{"formula": "the reaction SiHBr3* → SiHBr2* + Br* on Si-terminated tetragonal WSi2(112)", "xc": "RPBE//rev-vdW-DF2", "remark": "not checked against measurements", "ΔE of reaction with adsorbates at infinite separation [eV]": -1.46}